[HSE06] tetragonal iridium nickel silicide (Ir3NiSi2) (P-4m2, no. 115): calculated band gap = 0.00 eV